Computed values

monoclinic Ag₂Al₂SeS₃ in C2, monoclinic, temperature: 300, carriers: holes, doping: 19 | r²SCAN | hole mobility μh at 300 K along the second-highest-mobility axis (AMSET): 7 cm²/Vs | ratio of POP to total scattering rate for holes in the pristine crystal at T = 300 K: 86 % | hole POP scattering rate at 300 K (undoped crystal): 116.1 per ps | hole mobility at p = 10¹⁹ cm⁻³ and 300 K (AMSET): 6 cm²/Vs | σ (p = 10¹⁹ cm⁻³, 300 K, AMSET): 9 S/cm | (S²σ)_max for hole doping along the highest-PF axis (AMSET, T = 300 K): 26.4 μW/(cm K²)
orthorhombic GeSeS in I2₁2₁2₁, orthorhombic, temperature: 300, carriers: holes, doping: 19 | r²SCAN | hole mobility μh at 300 K along the second-highest-mobility axis (AMSET): 15 cm²/Vs | ratio of POP to total scattering rate for holes in the pristine crystal at T = 300 K: 95 % | hole POP scattering rate at 300 K (undoped crystal): 87.3 per ps | hole mobility at p = 10¹⁹ cm⁻³ and 300 K (AMSET): 19 cm²/Vs | σ (p = 10¹⁹ cm⁻³, 300 K, AMSET): 30 S/cm | (S²σ)_max for hole doping along the highest-PF axis (AMSET, T = 300 K): 11.2 μW/(cm K²)